Simulation summary

With r2SCAN+rVV10 with HSE06 band edges, we obtain for Im-3m Ta(100) on Pbam Pb3O4(100) (remark: this method failed a lab check: a barrier's change between two metals on one substrate) a φ_Bn of 0.265 eV and a φ_Bp of 1.48 eV.
With r2SCAN+rVV10 with HSE06 band edges, we obtain for TiAl(101) on AlF3(01−12) (rhombohedral trifluoride structure) a φ_Bn of 2.36 eV.
Calculations on FeRh(111) deposited on Ge2Sb2Te5(0001) with r2SCAN+rVV10 with HSE06 band edges (remark: this method failed a lab check: a barrier's change between two metals on one substrate) yield a φ_Bn of -0.114 eV and a φ_Bp of 0.446 eV.
Calculations on Re(10-11) deposited on ZrSiO4(110) with r2SCAN+rVV10 with HSE06 band edges (remark: this method failed a lab check: a barrier's change between two metals on one substrate) yield a φ_Bn of 1.80 eV and a φ_Bp of 4.69 eV.
With r2SCAN+rVV10 with HSE06 band edges, we obtain for a Mo(110) coating on SrF2(111) (fluorite structure) a φ_Bn of 2.70 eV.
Calculations on Fm-3m VN(100) on P-4m2 InGaP2(001) [zincblende (100)] with r2SCAN+rVV10 with HSE06 band edges (remark: this method failed a lab check: a barrier's change between two metals on one substrate) yield a φ_Bn of 0.925 eV and a φ_Bp of 0.856 eV.
With r2SCAN with HSE06 band edges, we obtain for Yb in contact with InAlAs2(001) (remark: this method failed a lab check: a barrier's change between two contacts on one III–V crystal; this method failed a lab check: a barrier's change between two nitrides or other such compounds on Si or Ge) a φ_Bn of 0.256 eV and a φ_Bp of 1.10 eV.
With r2SCAN+rVV10 with HSE06 band edges, we obtain for VN(100) deposited on CsCuO(110) (remark: this method failed a lab check: a barrier's change between two metals on one substrate) a φ_Bn of 1.56 eV and a φ_Bp of 0.626 eV.
With r2SCAN+rVV10 with HSE06 band edges, we obtain for FeRh(100) deposited on AlO2H(100) (remark: this method failed a lab check: a barrier's change between two metals on one substrate) a φ_Bn of 3.10 eV and a φ_Bp of 4.76 eV.
With r2SCAN+rVV10 with HSE06 band edges, we obtain for Li(110) deposited on ZnTe(110) (remark: this method failed a lab check: a barrier's change between two metals on one substrate) a φ_Bn of 0.815 eV and a φ_Bp of 1.22 eV.
Calculations on I4/mcm Mo5Si3(110) on P3121 GaAsO4(01-12) with r2SCAN+rVV10 with HSE06 band edges (remark: this method failed a lab check: a barrier's change between two metals on one substrate) yield a φ_Bn of 0.711 eV and a φ_Bp of 4.60 eV.
Calculations on Ti3SiC2(0001) deposited on MgO(100), lattice match 2 with r2SCAN+rVV10 with HSE06 band edges (remark: this method failed a lab check: a barrier's change between two metals on one substrate) yield a φ_Bn of 2.20 eV and a φ_Bp of 4.50 eV.
With r2SCAN+rVV10 with HSE06 band edges, we obtain for TaC(100)/WSe2 monolayer (remark: this method failed a lab check: a barrier's change between two contacts, against spectra) a φ_Bn of 0.340 eV and a φ_Bp of 1.41 eV.
With r2SCAN with HSE06 band edges, we obtain for Sb on BeTe(001) (remark: this method failed a lab check: a barrier's change between two contacts on one III–V crystal; this method failed a lab check: a barrier's change between two nitrides or other such compounds on Si or Ge) a φ_Bn of 1.96 eV and a φ_Bp of 0.452 eV.
Calculations on Im-3m Mo(100) on Imma SiB3(100) with r2SCAN+rVV10 with HSE06 band edges (remark: this method failed a lab check: a barrier's change between two metals on one substrate) yield a φ_Bn of 1.00 eV and a φ_Bp of 1.19 eV.
With r2SCAN+rVV10 with HSE06 band edges, we obtain for Cr(110) on PbWO4(101) (scheelite structure) a φ_Bn of 1.28 eV.
With r2SCAN+rVV10 with HSE06 band edges, we obtain for Al(111) deposited on RbTbSe2(0001) (remark: this method failed a lab check: a barrier's change between two metals on one substrate; 4f levels left out) a φ_Bn of 2.49 eV and a φ_Bp of 0.0521 eV.
Calculations on Nb2CS2/phosphorene monolayer with r2SCAN+rVV10 with HSE06 band edges (remark: this method failed a lab check: a barrier's change between two contacts, against spectra) yield a φ_Bn of 1.30 eV and a φ_Bp of 0.214 eV.
Calculations on Hf2Te(001) deposited on Sr3Ti2O7(001) with r2SCAN+rVV10 with HSE06 band edges (remark: this method failed a lab check: a barrier's change between two metals on one substrate) yield a φ_Bn of -0.0335 eV and a φ_Bp of 3.49 eV.
Calculations on Ir(111) deposited on SrZn2P2(0001) with r2SCAN+rVV10 with HSE06 band edges (remark: this method failed a lab check: a barrier's change between two metals on one substrate) yield a φ_Bn of 0.560 eV and a φ_Bp of 0.885 eV.
With r2SCAN+rVV10 with HSE06 band edges, we obtain for P6/mmm TaB2(0001) on Fdd2 PdF4(100) (remark: this method failed a lab check: a barrier's change between two metals on one substrate) a φ_Bn of 1.51 eV and a φ_Bp of 1.45 eV.
Calculations on Pm-3m AuZn(110) on F-43m GaSb(110) with r2SCAN+rVV10 with HSE06 band edges (remark: this method failed a lab check: a barrier's change between two metals on one substrate) yield a φ_Bn of 0.406 eV and a φ_Bp of 0.208 eV.
With r2SCAN+rVV10 with HSE06 band edges, we obtain for PdCoO2(0001) deposited on CaWO4(112), lattice match 3 (remark: this method failed a lab check: a barrier's change between two metals on one substrate) a φ_Bn of 0.980 eV and a φ_Bp of 4.60 eV.
With r2SCAN+rVV10 with HSE06 band edges, we obtain for P4/mmm Ba2Nb5O9(001) on I4/m Ga2Te5(121) (remark: this method failed a lab check: a barrier's change between two metals on one substrate) a φ_Bn of 0.423 eV and a φ_Bp of 1.07 eV.
Calculations on C49-TiSi2 on GaP(001) with r2SCAN with HSE06 band edges (remark: this method failed a lab check: a barrier's change between two contacts on one III–V crystal; this method failed a lab check: a barrier's change between two nitrides or other such compounds on Si or Ge) yield a φ_Bn of 1.27 eV and a φ_Bp of 0.965 eV.
With r2SCAN+rVV10 with HSE06 band edges, we obtain for MoSi2(110) deposited on WSe2(0001) (remark: this method failed a lab check: a barrier's change between two metals on one substrate) a φ_Bn of 0.394 eV and a φ_Bp of 1.02 eV.
Calculations on Eu in contact with AlSb(001) with r2SCAN with HSE06 band edges (remark: this method failed a lab check: a barrier's change between two contacts on one III–V crystal; this method failed a lab check: a barrier's change between two nitrides or other such compounds on Si or Ge) yield a φ_Bn of 0.594 eV and a φ_Bp of 0.977 eV.
With r2SCAN+rVV10 with HSE06 band edges, we obtain for Pnma ZrGe(110) on F-43m CdTe(110) (remark: this method failed a lab check: a barrier's change between two metals on one substrate) a φ_Bn of 0.189 eV and a φ_Bp of 1.10 eV.
With r2SCAN+rVV10 with HSE06 band edges, we obtain for fcc Co(100) deposited on Cs2P3(001) (remark: this method failed a lab check: a barrier's change between two metals on one substrate) a φ_Bn of 1.32 eV and a φ_Bp of 0.0651 eV.
With r2SCAN+rVV10 with HSE06 band edges, we obtain for ScTe(10-10) deposited on CaZn2P2(0001) (remark: this method failed a lab check: a barrier's change between two metals on one substrate) a φ_Bn of 0.501 eV and a φ_Bp of 0.995 eV.
Calculations on CoGa3(100) deposited on InP(110) with r2SCAN+rVV10 with HSE06 band edges (remark: this method failed a lab check: a barrier's change between two metals on one substrate) yield a φ_Bn of 0.478 eV and a φ_Bp of 0.904 eV.
Calculations on Tb in contact with InP(001) with r2SCAN with HSE06 band edges (remark: this method failed a lab check: a barrier's change between two contacts on one III–V crystal; this method failed a lab check: a barrier's change between two nitrides or other such compounds on Si or Ge; 4f levels left out) yield a φ_Bn of -0.0271 eV and a φ_Bp of 1.36 eV.